HSE06 run on monoclinic HfO2 [P21/c, No. 14], Sn-Lu pair (Sn_Hf–Lu_Hf), charge 0, spin 1/2, about C1 symmetry, nucleus: Sn with 6 O at 2.00 to 2.13 Å, part of the defect, 2.68 Å from the atom with the most spin (remark: the isotropic part lacks core polarization) finished: isotropic component of the tin-119 hyperfine tensor = 110 MHz, anisotropic part (A∥ − a)/2 of the ¹¹⁹Sn hyperfine interaction = 6.72 MHz
PBEsol on HSE06 geometries run on diamond cubic Si, Sn-Au pair (Sn_Si–Au_Si), charge +1, spin 1, about C3v symmetry, nucleus: Sn with 3 Si at 2.54 Å and 1 Au at 2.70 Å, part of the defect, 2.7 Å from the atom with the most spin (remark: the ground state is unsure; rough, as it's sensitive to the k-mesh; the isotropic part lacks core polarization) finished: isotropic component of the tin-119 hyperfine tensor = 34.4 MHz, anisotropic part (A∥ − a)/2 of the ¹¹⁹Sn hyperfine interaction = 3.58 MHz
HSE06 run on tetragonal rutile SnO2, substitutional Ca on the Sn site (Ca_Sn), charge +1, spin 3/2, about Cs symmetry, nucleus: Sn with 6 O at 1.97 to 2.14 Å, 2.14 Å from the atom with the most spin (remark: the ground state is unsure; the isotropic part lacks core polarization) finished: isotropic component of the tin-119 hyperfine tensor = 37.2 MHz, anisotropic part (A∥ − a)/2 of the ¹¹⁹Sn hyperfine interaction = 1.85 MHz
PBEsol on HSE06 geometries run on β-Ga2O3, vacancy-Sn pair (V_Ga–Sn_Ga), charge 0, spin 1, on the Ga site with 4 O at a mean 1.84 Å and the Ga site with 4 O at a mean 1.84 Å, about C2h symmetry, nucleus: Sn with 6 O at 2.03 to 2.06 Å, part of the defect, 3.68 Å from the atom with the most spin (remark: the isotropic part lacks core polarization) finished: isotropic component of the tin-119 hyperfine tensor = 14.0 MHz, anisotropic part (A∥ − a)/2 of the ¹¹⁹Sn hyperfine interaction = -0.66 MHz